First-principles data

formula; symmetry; system; functional; result
BaGe2O5 (barium digermanate); No. 64; -; G0W0@r2SCAN, before the exciton; calculated band gap by G0W0, before the exciton 4.64 eV
Hg3(BO3)2; R-3c; atoms: as cut; G0W0@r2SCAN; calculated band gap by G0W0 4.60 eV